Simulation summary

ZrTiI₄ (zirconium titanium iodide) (Cm) by rVV10 => minimum optical phonon frequency ω_min at the Γ point (imaginary modes negative) 62.24 cm-1
Zr₃Fe intermetallic (P4/mmm) by PET-OMat-S (machine-learned potential) => minimum optical phonon frequency ω_min at the Γ point (imaginary modes negative) 82.32 cm-1
MgAg₂SiS₄ (I4̄2m) by MACE-MPA-0+D3(BJ) (machine-learned potential) => minimum optical phonon frequency ω_min at the Γ point (imaginary modes negative) 41.29 cm-1
La₄Sn₂O (lanthanum tin oxide) (I4/mmm) by MACE-MPA-0 (machine-learned potential) => minimum optical phonon frequency ω_min at the Γ point (imaginary modes negative) 42.54 cm-1